Q: What does DFT-r2SCAN give for GaZn2O2N (space group Cmc21)?
A: The density is 5.83 g/cm³, the ΔE vs. competing phases is 18 meV atom⁻¹ and the cohesive energy per atom is 4.01 eV atom⁻¹.

Q: What does DFT-r2SCAN give for Al2C3N6 (space group R-3c)?
A: The density is 2.47 g/cm³, the ΔE vs. competing phases is 70 meV atom⁻¹ and the cohesive energy per atom is 5.87 eV atom⁻¹.